r2SCAN+rVV10 gives tetragonal Cl2 Mg1 O2 Sr2 (I4/mmm, No. 139) a ratio of the heavier carrier's mean mass to the lighter one's of 3.53.
DFT (r2SCAN) predicts that monoclinic Zn2H4C(CO3)2 (Cm, No. 8) has a density of 3.00 g/cm³, an energy above competing phases of 116 meV/atom and a cohesive energy of 4.53 eV/atom.
DFT (r2SCAN) gives orthorhombic Bi1 F1 Mg1 O3 (Amm2, No. 38) a density of 6.63 g/cm³, an energy above competing phases of 108 meV/atom and a cohesive energy of 4.13 eV/atom.
r2SCAN+rVV10 predicts that tetragonal I1 In1 Th1 (P4/nmm, No. 129) has a magnetic moment of 0.00 μB per atom.
a calculation of effective masses (r2SCAN on HSE06+D3's structure, without spin-orbit coupling) gives rhombohedral Br2 C1 Y2 (R-3m, No. 166) a hole mass in the lightest direction of 1.20 mₑ, a hole mass in the heaviest direction of 14.7 mₑ, a holes' distance to the next band at their edge of 0.00 eV, an electrons' least distance to the next band, among the states near their edge of 3.16 eV and a holes' least distance to the next band, among the states near their edge of 0.00 eV.
DFT (r2SCAN) gives orthorhombic Cu1 Hg1 Se2 Tl1 (Pnma, No. 62) a formation energy of -0.28 eV per atom.
DFT (r2SCAN) gives trigonal Bi2 Na1 Ni2 (P-3m1, No. 164) (no spin) a density of 8.95 g/cm³, a cohesive energy of 2.86 eV/atom and a states at Fermi level of 0.572 per eV per atom.
DFT (r2SCAN) predicts that CsZn2Cl5 (P31m) has an electronic permittivity of 2.83.